Computed values

1. B4 OZn, V_Zn, charge +1, spin 3/2, about C3v symmetry, nucleus: Zn with 4 O at 1.91 to 2.00 Å, 3.29 Å from the atom with the most spin, mean of 3 alike: r2SCAN on HSE06 geometries (remark: the isotropic part lacks core polarization) isotropic part of the zinc-67 hyperfine coupling -4.18 MHz, Zn-67 anisotropic HFCC A_dip (A∥ = A_iso + 2A_dip) -0.51 MHz
2. the reaction Mo(C6H6)(CO)3* + O* → Mo(cyclo[CCHCHCHCHCH])(CO)3* + OH* on Mo(110): rev-vdW-DF2 (remark: this method missed its lab check) E_act vs. separately adsorbed reactants 2.45 eV
3. hafnium palladium germanide (HfPdGe) [P21/m, No. 11], r2SCAN-relaxed structure, b < a < c: HSE06 + Boltzmann transport with a constant relaxation time (remark: the same calculation in r2SCAN missed its lab check on Hall coefficients for a constant mean free path; so anisotropic that a polycrystal's value can lie far from the mean) ordinary Hall coefficient R0 in the weak-field limit at 295 K, averaged over directions (negative for electron-like carriers) 8.87 ×10⁻¹⁰ m³/C
4. gas-phase dissociative electron attachment e⁻ + GaBr3(NCMe) → GaBr2(NCMe)⁻ (as loosely held pieces) + Br, NCMe: acetonitrile: ωB97M-V//ωB97X-D3(BJ) (remark: not checked against measurements) thermochemical threshold Eth(0 K) 0.54 eV
5. dissociative electron attachment to gas-phase MgBr(NH2) yielding Br⁻ and Mg(NH2): B2GP-PLYP-D3(BJ)//ωB97X-D3(BJ) (remark: not checked against measurements) thermochemical threshold Eth(0 K) 0.96 eV
6. cubic In2O3, Pd_In, In site with S6 symmetry, charge state +1, free-carrier scattering neglected, defect concentration 1 × 10²⁰ cm⁻³: HSE06 (partly with r2SCAN force constants) + T-matrix and Boltzmann transport (remark: the same calculation in r2SCAN missed its lab check on dopants that give free carriers; the defect's scattering is probably a little low) avg. phonon-defect scattering rate (ΔIFC only, f = 0.5 THz) 0.015 ns⁻¹, avg. phonon-defect scattering rate (ΔIFC only, f = 1 THz) 0.21 ns⁻¹, avg. phonon-defect scattering rate (ΔIFC only, f = 1.5 THz) 0.93 ns⁻¹, avg. phonon-defect scattering rate (ΔIFC only, f = 2 THz) 2.8 ns⁻¹, avg. phonon-defect scattering rate (ΔIFC only, f = 3 THz) 20 ns⁻¹, avg. phonon-defect scattering rate (ΔIFC only, f = 4 THz) 35 ns⁻¹
7. amorphous InGaZnO4, O atom (bonded to 1 In and 2 Ga; 3.83 Å from the defect) at interstitial H (charge +1; as a hydroxyl; nearest metals Zn at 2.3 Å, Ga at 2.4 Å, Zn at 2.8 Å, In at 3.0 Å and Ga at 3.1 Å): DFT (r2SCAN) (remark: such values missed their lab check; a learned potential made the glass; the structure isn't a minimum in HSE06; includes a lasting rearrangement of the glass) ¹⁷O NMR quadrupolar coupling parameter C_Q 5.29 MHz, quadrupolar asymmetry 0.56
8. Al [Fm-3m, No. 225], Mo-H pair (Mo on Al's site and interstitial H), cell with 108 lattice sites, defect–defect distance 3.40 Å, 2 bridging host atoms, H 4-fold coordinated to Al: PBEsol on rescaled r2SCAN geometries (remark: not checked against measurements; takes r2SCAN's k-mesh correction, which is too large for this functional) binding energy (positive for attraction) 0.063 eV
9. gas-phase dissociation 4-ClC6H4NH2 → C6H6N (SMILES Nc1cc[c]cc1) + Cl, parent molecule: 4-chloroaniline: r2SCAN-D4//ωB97X-D3(BJ) (remark: not checked against measurements) bond dissociation energy at 0 K 4.06 eV
10. rutile-structured TiO2 with 1 magnesium substituted for titanium and 1 missing oxygen atom per 8 formula units, lowest-energy arrangement identified, coherent (110) epitaxial film on IrO2, Cm, a ≤ b in the ideal rutile setting, single-domain constant-strain response at 0 K: DFT (PBEsol) (remark: the same calculation in r2SCAN+rVV10 missed its lab check; functionals disagree on whether it's polar; for one orientation of the dopants; the cell is polar, so this may be a frozen ferroelectric's response; its symmetry isn't settled; r2SCAN+rVV10 missed a lab check of how strain shifts anatase's soft mode; undoped rutile TiO2 comes out much too soft) out-of-plane ΔP at 1 MV/cm (softer polarity) 6.65 μC/cm2, out-of-plane energy storage density at 1 MV/cm (softer polarity) 3.35 J/cm³
11. dimer-reconstructed Si0.5Ge0.5(100) bearing OH on Si and H on Ge in all dimers, in an alternating left-right pattern along the row, N atom (in C6H18HfN3; bonded to 2 C and Hf; one of 3 alike) of the adsorbed product of the step O-H* + Hf(NMe2)4 → O-Hf(NMe2)3* + HNMe2, areal coverage of 0.82 per square nanometer: r2SCAN ΔSCF on r2SCAN+rVV10 geometries (remark: not checked against measurements; one random arrangement of the alloy; the product may have lower forms) N 1s binding energy minus that of N bonded to 2 C and one Hf in Hf(NMe2)4 gas -0.54 eV, ΔBE_initial(N 1s) relative to N bound to 2 C and Hf in gas-phase TDMAHf 0.40 eV, final-state contribution to the N 1s binding energy shift relative to N bonded to 2 C and Hf in gas-phase Hf(NMe2)4 -0.94 eV
12. the aqueous cleavage of the Si-Si bond of Si(SiH3)(OH)2-SiH3 (a cluster model of silicon) by OH⁻, 3 further explicit waters, etchant at 1 mol/L, associative path: ωB97M-V/SMD//B3LYP-D4 (remark: this method missed its lab check; the change with temperature is unreliable) Gibbs free energy barrier at 80 °C (largest rise from the reactants or any preceding minimum) 45.4 kJ/mol, log10 of the Eyring rate constant per bond (s⁻¹) at 80 °C and 1 M etchant 6.2
13. H solute at the coincidence interface between Ru(0001) and Ti(0001), 1 solute per 1.01 nm², 16:13 surface unit cell match, twist angle 13.9°, Ti strain 2.2% and 2.2%: DFT (r2SCAN) (remark: not checked against measurements; an idealized interface, with no sites tried inside the Ti; the conductor would break within itself first) ΔEFS of an interstitial solute, bulk Ru site to Ru fracture surface (negative if bound) -0.96 eV
14. monoclinic P21/c Hf0.5Zr0.5O2 with 9.38% cation-site Pb doping and 4.69% of O sites vacant for charge compensation, cell and ions relaxed to zero stress, single Zr15Hf14Pb3O61 SQS cell: DFT-LDA (remark: not checked against measurements) mean high-frequency relative permittivity 5.32
15. a-Al2O3 slab with 7.2 surface OH per nm², reaction O-[C3H7Cl2Si]* + MoO2Cl2 → O-MoOCl2(O[C3H7Cl2Si])* at a full inhibitor layer of trichloro(propyl)silane (bound by Si(nPr)Cl3 + H* → SiC3H7Cl2* + HCl; 2.7 per nm²), less one molecule per cell,, slab cell with a surface area of 1.11 nm²: HSE06-D3(BJ)//r2SCAN+rVV10 (remark: not checked against measurements; one patch of a glass that a learned potential made; the slab has a lower form) reaction energy with the products still adsorbed, referenced to the separated reactants -1.01 eV
16. amorphous Si3N4 surface with 4.3 NH2 nm⁻² and 4.3 NH nm⁻², reaction N-H* + Hf(NO3)4 → N-Hf(NO3)3* + HNO3, supercell area 1.16 nm², p_gas = 10 Pa: transition-state theory on r2SCAN+rVV10 (remark: not checked against measurements; its edge-sharing tetrahedra may be unusually reactive; one patch of a glass that a learned potential made; the slab has a lower form) Arrhenius activation energy for desorption of the gaseous product at 250 °C 0.46 eV, log10 of the prefactor of desorption of the gaseous product in s⁻¹ at 250 °C 16.9, 250 °C desorption rate constant of the gaseous product, as log10(k/s⁻¹) 12.5
17. isolated system of one neutral nickel atom and one neutral niobium atom, lowest electronic state found, unrestricted calculation: scalar-relativistic ωB97M-V (remark: unlike r2SCAN's) 2M_S at R = 0.6 Å 3
18. amorphous Ga-Zn-O with Ga:Zn = 1:1, O atom (bonded to 2 Ga and 1 Zn at 1.86 to 1.93 Å), pristine structure from quench run 2: LAK on r2SCAN geometries (remark: such values missed their lab check; a learned potential made the glass) ¹⁷O NMR quadrupolar coupling parameter C_Q 4.40 MHz
19. Cu [Fm-3m], free-standing 0.72 nm thick (100) film, 4 atomic layers, 300 K, current along [011]: PBEsol on rescaled r2SCAN geometries (remark: not checked against measurements) ballistic conductance per width G/W at -0.2 eV relative to the Fermi level 10.4 G₀/nm, ballistic conductance per width G/W at -0.1 eV relative to the Fermi level 10.7 G₀/nm, ballistic conductance per width G/W at +0.1 eV relative to the Fermi level 11.8 G₀/nm, ballistic conductance per width G/W at +0.2 eV relative to the Fermi level 12.3 G₀/nm
20. amorphous HfO2 on an amorphous InGaZnO4 substrate, O atom (bonded to 1 Al at 1.82 Å, 1 Ga at 1.90 Å and 1 In at 2.27 Å; bonded to the added Al; 6.5 Å into the amorphous InGaZnO4 from the interface) at Al on Ga's site with added H (charge +1; 6.1 Å into the amorphous InGaZnO4 from the interface) in a stack: HSE06 ΔSCF (remark: atoms' shifts narrowly missed their lab check; one small model of the interface) O 1s core-level shift relative to the same atom in the defect-free structure 0.44 eV
21. zincblende AsGa, Hf_Ga, charge +1, atom: As with 3 Ga at 2.48 Å and 1 Hf at 2.57 Å, 2.6 Å from the defect: HSE06 ΔSCF on r2SCAN geometries (remark: such values missed their lab check; one k-point can split like atoms by about 0.3 eV) As 3d core-level shift relative to the perfect crystal 0.14 eV
22. low-density amorphous SiO2, one N2 molecule, at rest in the deepest energy well of a single cell, centered 3.28 Å from the closest atom of the undisturbed matrix, with a closest contact of 3.17 Å between N and O: r2SCAN+rVV10 (remark: the glass is a bond-switching model) net molecular charge (Bader) 0.00 e, bond distance within the molecule 1.112 Å, greatest distance moved by any atom of the glass 0.03 Å, ΔE_strain of the amorphous host 0.00 eV
23. amorphous HfO2 with 6.7 OH per nm², reaction O-H* + PCl3 → O-PCl2* + HCl, 1.19 nm² cell: HSE06-D3(BJ)//r2SCAN+rVV10 (remark: r2SCAN+rVV10 missed its lab check on barriers; one patch of a glass that a learned potential made; other bonds change too) activation barrier relative to the adsorbed state 0.68 eV, apparent barrier (transition state vs. separated reactants) -0.29 eV
24. gallium nitride (GaN) [P63mc, No. 186], B4 phase, fixed isotropic pressure 4 GPa, tensile axis [0001], all other stresses relaxed, hydrostatic state as the reference for stress and strain: DFT (r2SCAN) lowest phonon frequency at 12.5% tensile strain (small-supercell wavevectors, translational modes excluded, negative if imaginary) 3.00 THz
25. the gas-phase ion-pair formation e⁻ + MoHF3 → MoF3⁺ + H⁻ + e⁻: ωB97M-V//ωB97X-D3(BJ) (remark: not checked against measurements) thermochemical threshold Eth(0 K) 11.21 eV
26. CHOH on Ru(0001) at an initial Cp coverage of 1.9 nm⁻², lateral cell area: 1.59 nm²: optB88-vdW//rev-vdW-DF2 (remark: the same calculation in rev-vdW-DF2 missed its lab check on clean surfaces; an adsorbed state may be short-lived; the clean surface's cell may differ in width) change in adsorption energy relative to the clean surface (positive = weaker binding) 0.05 eV
27. Si dangling-bond defect backed by Ge, O and Si, one each, near the interface of HfO2/SiO2 on Si0.75Ge0.25(001) strained to Si, 0.6 Å into the Si0.75Ge0.25 from interface 1, the upper (001) face of Si0.75Ge0.25 against SiO2, total charge 0, reaction: Si• + NH3 → Si-NH2 + H: LC-ωPBE (remark: one path at one site in one model; the bonds that change differ from those named; the released atom ends up bonded, not free; the products have a lower arrangement; not checked against measurements) energy of the final state with respect to the neutral dangling bond plus free NH3 0.35 eV
28. SiH3N(CH3)2* → N(CH3)2* + SiH3* on Si-terminated NiSi2(111): harmonic transition-state theory on RPBE//rev-vdW-DF2 (remark: only an estimate, as no saddle converged; the reactant is unbound in this method, so this means little) log10 kf(200 °C) in s⁻¹ 9.2, log10 kf(300 °C) in s⁻¹ 9.8, log10 kf(400 °C) in s⁻¹ 10.2
29. gas-phase dissociation InCl(NEt2) → InCl + NEt2: PBE0-D3(BJ)//ωB97X-D3(BJ) (remark: not checked against measurements) bond dissociation energy at 0 K 0.55 eV
30. clean monoclinic ZrO2(-111) substrate after CO adsorption, molecularly adsorbed at 0.75 per nm²: ωB97M-V//r2SCAN+rVV10 adsorption energy (negative if bound) -0.51 eV
31. gaseous BMe(OiPr), name: isopropoxo(methyl)boron: binary-encounter-Bethe (BEB) theory on Hartree-Fock orbitals with an ωB97M-V threshold (remark: not checked against measurements) total electron impact ionisation cross-section at 50 eV 13.0 Å², total electron impact ionisation cross-section at 70 eV 14.0 Å², total electron impact ionisation cross-section at 100 eV 13.7 Å², total electron impact ionisation cross-section at 200 eV 11.0 Å², total electron impact ionisation cross-section at 500 eV 6.50 Å², total electron impact ionisation cross-section at 1000 eV 3.95 Å²
32. aluminum phosphide (AlP) [F-43m, No. 216], 90° Shockley partial, Burgers vector 1/6⟨112⟩, line along ⟨110⟩, glide plane (111), core structure: glide set, with the double-period reconstruction, dipole array with cores 19 Å apart: HSE06 on r2SCAN geometries (remark: this method missed its lab check) E_HOMO − E_VBM(bulk) over both dislocation cores, with bulk Eg = 2.28 eV 1.13 eV, lowest empty electronic level of the two cores, referenced to the bulk Ev (Eg,bulk = 2.28 eV) 2.17 eV